Simulation summary

PBEsol+D3 predicts that ordered Al0.5In0.5N in #6 (56% unlike-species pairs, Pm ordering) (remark: doubtful: it includes the strain energy of another functional's geometry) has a formation energy of -0.7 eV/atom.